Experimentally, unstrained GaSe (phase not stated) has a refractive index of 3 (at 514 nm, coarsely rounded value). At the B3LYP level, beta-gallium selenide (-0.5% uniaxial strain along [0001]) shows an E$_{onset}$ (α = 10 μm⁻¹) of 3.831 eV, a reflectivity at 589 nm of 22.22 %, a refractive index at 589 nm of 2.783, an extinction coefficient at 589 nm of 0.002, a refractive index at 193 nm of 2.027 and an extinction coefficient at 193 nm of 2.166.